{"formula": "ordered Cd0.5Zn0.5Te", "sg": "Pmm2", "case": "+2% biaxial strain in (001), no Poisson relaxation", "xc": "RS-DDH", "computed minimum direct band gap [eV]": 1.542}
{"formula": "CaZn2O3", "sg": "P31m", "xc": "PBEsol", "computed minimum direct band gap [eV]": 1.494}
{"formula": "As2 B3 In1 Sb2", "sg": "P-4m2", "case": "lattice parameters set to InB3P2Sb2 values", "xc": "HSE06", "computed minimum direct band gap [eV]": 0.510}
{"formula": "ordered Sc0.875Ga0.125N", "sg": "P4/mmm", "case": "lattice parameters set to Sc7InN8 values", "xc": "PBE0", "computed minimum direct band gap [eV]": 1.772}
{"formula": "calcium cyanamide", "sg": "P63/mmc", "xc": "HSE06", "computed minimum direct band gap [eV]": 4.807}
{"formula": "half-Heusler TiPdGe", "case": "(110) biaxial strain, ε = +1.5%", "xc": "PBEsol", "computed minimum direct band gap [eV]": 1.286}
{"formula": "Mg1 Pb3 S5 Sn1", "sg": "R3m", "xc": "PBE0-1/3", "computed minimum direct band gap [eV]": 1.647}
{"formula": "Cu2CdSiS4", "sg": "Pmn21", "case": "at 10 GPa", "xc": "DD-r²SCANH", "computed minimum direct band gap [eV]": 2.920, "lab value": "Cu2CdSiS4 (orthorhombic, Pmn21) at ambient pressure: band gap = 2.45 eV"}
{"formula": "CdZn4O5", "sg": "C2/m", "xc": "DD-RSH-CAM", "computed minimum direct band gap [eV]": 3.638}
{"formula": "NaAsCO", "sg": "R-3", "xc": "LDA", "computed minimum direct band gap [eV]": 1.514}
{"formula": "Pt1 Rb2 Se2", "sg": "Immm", "xc": "B3LYP", "computed minimum direct band gap [eV]": 2.912}
{"formula": "CsInO2", "sg": "R-3m", "xc": "GW (G₀W₀@PBEsol)", "computed minimum direct band gap [eV]": 3.272}
{"formula": "yttrium scandate", "sg": "Pnma", "xc": "DSH", "computed minimum direct band gap [eV]": 7.843}
{"formula": "Ga2 In3 N8 Sc3", "sg": "P2/m", "case": "+2.4% biaxial strain in (010), no Poisson relaxation", "xc": "DD-r²SCANH", "computed minimum direct band gap [eV]": 2.321}
{"formula": "Al2 As1 In4 P1 Sb4", "sg": "C2", "case": "pressurized to 1 GPa", "xc": "r²SCAN+rVV10", "computed minimum direct band gap [eV]": 0.493}
{"formula": "Cl1 F1 Rb1", "sg": "I4/mmm", "case": "lattice parameters set to KClF values", "xc": "B1WC", "computed minimum direct band gap [eV]": 4.696}
{"formula": "F6 Ir1 Na1 Rb2", "sg": "Fm-3m", "xc": "r²SCAN", "computed minimum direct band gap [eV]": 2.830}
{"formula": "Hf1 Mg1 N2", "sg": "R-3m", "case": "pressurized to 7.5 GPa", "xc": "SCAN0", "computed minimum direct band gap [eV]": 4.515}
{"formula": "tin(IV) bromide", "sg": "P-43m", "case": "lattice parameters set to SnCl4 values", "xc": "HSE06+D3", "computed minimum direct band gap [eV]": 3.056}
{"formula": "4H-zinc sulfide", "xc": "HSE06", "computed minimum direct band gap [eV]": 3.508, "lab value": "band gap = 3.85 eV (4H)"}
{"formula": "orthorhombic lanthanum tantalate", "case": "(100) biaxial strain, ε = -1.5%", "xc": "PBEsol", "computed minimum direct band gap [eV]": 3.194}
{"formula": "CsNbO3", "sg": "P4mm", "xc": "CAM-B3LYP", "computed minimum direct band gap [eV]": 6.906}
{"formula": "Y2AlInO6", "sg": "Cm", "case": "-3% biaxial strain in the (100) plane", "xc": "r²SCAN+rVV10", "computed minimum direct band gap [eV]": 3.517}
{"formula": "Cd1 I6 Sn2", "sg": "C2/m", "case": "+0.5% axial strain in the [100] direction", "xc": "HISS", "computed minimum direct band gap [eV]": 2.772}